First-principles data

Calculations on Cr3GaC2 (P63/mmc) (uniaxial [11-20] strain of +0.5%) with PET-OMat-S (machine-learned potential) yield an energy relative to the unstrained cell of 0.220 meV/atom and a uniaxial stress, positive in tension of 1.326 GPa.

Calculations on LaNi2S4 (I41/a) (ferromagnetic order) with PBE0 yield a net moment of 0.14 μB/atom.

With DD-r²SCANH, we obtain for calcium metavanadate (C2/m) (under biaxial strain of +2.4% in the (001) plane, other dimensions fixed) a computed smallest direct gap of 5.548 eV.

With rev-vdW-DF2, we obtain for W2MoSe6 (P-6m2) (at 1.5 GPa) a volume of 20.5 Å³/atom.

With r²SCAN, we obtain for In3Ga4P6As (Cm) a lattice constant a of 17.52 Å, a lattice constant b of 4.005 Å, a lattice constant c of 9.833 Å, a density of 4.591 g/cm³, a mean distance to the nearest neighbour of 2.406 Å and a β of the conventional cell of 112.1 °.

With r²SCAN+D3(BJ)-ATM+SOC, we obtain for C4H20B4I2N2O6 (P-1) (at p = 3 GPa) (remark: doubtful) a hole mass (harmonic mean over directions) of 5.751 m_e.

Calculations on Pb2GeF8 (C2/m) with r²SCAN yield a density of 6.210 g/cm³, a mean distance to the nearest neighbour of 2.008 Å, a lattice constant a of 10.19 Å, a lattice constant b of 7.464 Å, a lattice constant c of 4.743 Å and a β of the conventional cell of 108.6 °.

Calculations on Mn2Pd3Ni (C2/m) (uniaxial [010] strain of -2.4%) with PBEsol+DMFT yield a largest lasting moment of a d shell in the paramagnet of 3.991 μB and a largest instantaneous moment of a d shell of 4.076 μB.

With r²SCAN, we obtain for SiGe2 (C2221) a shear modulus (Hill average) of 60.70 GPa, a Young's modulus (Hill average) of 141.5 GPa, a Poisson's ratio (Hill average) of 0.166, a Vickers hardness (empirical estimate) of 9.165 GPa and a longitudinal speed of sound in a polycrystal of 5.609 km/s.

With PET-OMAD-S (machine-learned potential), we obtain for NaCu2LaP2 (P-3m1) an elastic constant C44 of 30.23 GPa, a Poisson's ratio (Hill average) of 0.198, a longitudinal speed of sound in a polycrystal of 4.437 km/s, a transverse speed of sound in a polycrystal of 2.724 km/s and an elastic Debye temperature of 337.5 K.

With r²SCAN, we obtain for Ba4Ti3O10 (I4/mmm) (in the unit cell of Ba4Ge3O10) a computed smallest direct gap of 2.375 eV.

Calculations on FeI3 (C2/m) with HSE06 yield a net moment of 1.25 μB/atom.

Calculations on LaIrSiP (P4/nmm) with HSE06 yield an energy of formation of -1.34 eV/atom.

Calculations on bismuth orthoniobate (I41/a) with PBEsol (remark: doubtful: the cell is unstable against strain in DFT) yield an elastic constant C11 of 195.2 GPa, an elastic constant C12 of 138.7 GPa, an elastic constant C13 of 72.43 GPa, an elastic constant C33 of 163.3 GPa and an elastic constant C44 of 25.65 GPa.

With PBEsol, we obtain for Mg4ZrTiFe2Rh8 (I4/mmm) a net moment of 0.53 μB/atom.

With PBEsol, we obtain for Sc2AuTl (P4/mmm) a bulk modulus of 89 GPa.

Calculations on GeGaPSe (P3m1) with BLYP+D3 yield an elastic constant C44 of 18.90 GPa and a Poisson's ratio (Hill average) of 0.222.

Calculations on Cs2CAs2 (I4/mmm) with PBEsol yield an extinction coefficient at 193 nm of 0.717 and a long-wavelength refractive index (mean over directions) of 1.827.

Calculations on MnGa2SbO8 (Cmmm) with PBEsol yield a density of states within about 0.4 eV of the Fermi level of 0.261 states/eV per atom, a spin polarisation near the Fermi level of 72.79 %, a shear modulus (Hill average) of 94.79 GPa, a Young's modulus (Hill average) of 246.2 GPa, a largest spin moment on one atom of 1.966 μB and a Poisson's ratio (Hill average) of 0.298.

Calculations on CaScMn2Ge2 (P-3m1) (all spins aligned parallel) with BEEF-vdW yield a net moment of 1.03 μB/atom.

With HSE06, we obtain for La3Y2LuO9 (P3m1) a density of 6.847 g/cm³, a mean distance to the nearest neighbour of 2.332 Å, a lattice constant a of 3.782 Å, a lattice constant c of 17.88 Å and a mean distance from the Lu site to its 4 nearest neighbours of 2.231 Å.

With SevenNet-0 (machine-learned potential), we obtain for YIn2Ga2N5 (Immm) (remark: without LO-TO splitting) a top optical phonon of 518 cm-1.

Calculations on Au3InSb2 (Cmcm) with PBEsol yield a volume of 22.7 Å³/atom.

Calculations on C2H5N11O2 (P-1) with rVV10 (remark: doubtful) yield a hole mass (harmonic mean over directions) of 8.364 m_e.

With SevenNet-l3i5 (machine-learned potential), we obtain for NbAlW2Ru4Co8 (I4mm) (remark: without LO-TO splitting) a top optical phonon of 346 cm-1.

Calculations on BaPbTi2O6 (Amm2) with PBEsol yield a computed band gap of 2.28 eV.

With r²SCAN+D3(BJ), we obtain for silicon(IV) selenide (P-3m1) (+0.75% equibiaxial strain in (0001)) a mean electron mass of 0.32 m_e.

Calculations on RhPt5Ni4 (P4/mmm) with MACE-MPA-0 (machine-learned potential) yield an energy of formation of -0.08 eV/atom.

With BEEF-vdW, we obtain for Li2SOH2 (Pm) an energy relative to the Pmn21 order of 20.50 meV/atom.

With HSE06, we obtain for thallous nitrite (P3121) (+2.4% equibiaxial strain in (0001)) a volume of 18.0 Å³/atom.

With HSEsol, we obtain for Ti3AlN2 MAX phase (remark: without LO-TO splitting) a top optical phonon of 599 cm-1.

With PBEsol, we obtain for Au5Si3 (P4/mmm) a density of states within about 0.2 eV of the Fermi level of 0.379 states/eV per atom.